Calculated properties

Calculations on NaFeMnO4 (Imma) (uniaxially strained by +1.5% along [001]) with LAK (remark: doubtful: the cell may not be fully relaxed) yield a strain energy of 0.732 meV atom⁻¹ and a uniaxial stress σ (positive in tension) of 1.291 GPa.
Calculations on Ag3Cu2Cl5 (C2/m) ((010) biaxial strain, ε = -2%) with PBEsol yield a strain energy of 2.507 meV atom⁻¹.